First-principles data

PBE predicts that SnSi2O6 (space group C2) (-2.25% biaxial strain in the (001) plane, other dimensions held) has a hole mass (harmonic mean over directions) of 2.977 m_e. SevenNet-l3i5 (machine-learned potential) gives Ga$_8$P$_5$As$_3$ (space group Pm) a volume of 22 Å³/atom. PET-MAD-S 1.6 (machine-learned potential) gives PdPtSbAs (space group P3m1) a volume of 19 Å³/atom. PBEsol+D3(BJ) predicts that KMgBi (space group P4/nmm) has a formation energy of -0.5 eV/atom. PBE gives Cd$_2$CrO$_4$ (space group I4/mmm) (at 15 GPa) a magnetic moment of 0.3 μB/atom. PBE predicts that ZnGeTe2 (space group P4/mmm) has a density of states within about 0.2 eV of the Fermi level of 0.252 states/eV per atom and a mean Fermi velocity of 5.705 10⁵ m/s. GFN1-xTB (tight binding) gives W$_3$SnSSe$_7$ (space group P3m1) (remark: doubtful: it relaxed to a cell whose proportions differ from the given one's by over 8%) a volume of 19 Å³/atom. PBE predicts that Ge$_2$SiN$_4$ (space group Cc) (-3% biaxial strain in the (010) plane) has a calculated smallest direct gap of 2.828 eV. TPSS predicts that Ga$_3$PAsBi (space group Imm2) (remark: doubtful: it includes the strain energy of another functional's geometry) has a formation energy of -0.1 eV/atom. HSE06@PBE predicts that Cd2In3GaO8 (space group R-3m) has a calculated smallest direct gap of 2.511 eV. PBEsol gives CoAg$_2$Al$_3$ (space group P3m1) (no spin) a lattice constant a of 2.834 Å, a lattice constant c of 12.88 Å, a density of 6.591 g/cm³ and a mean distance to the nearest neighbour of 2.625 Å. PBEsol predicts that LiPdGa2 (space group Fm-3m) (+1.6% biaxial strain in the (001) plane) has a lowest optical phonon at the zone centre (negative if imaginary) of 141.2 cm⁻¹. rVV10 predicts that ScB$_3$N$_4$ (space group P-6m2) has a density of states within about 0.2 eV of the Fermi level of 0.265 states/eV per atom. r2SCAN+D3(BJ) gives Cs$_4$TiGeCl$_{12}$ (space group R-3m) (remark: doubtful) a hole mass (harmonic mean over directions) of 2.002 m_e. AM05 gives NiFeSb (space group F-43m) (remark: not the ground state) a formation energy of 0.0 eV/atom. LDA predicts that a sheet of TiSe2 (on the lattice of SnSe2) has an electron affinity of 5.5 eV.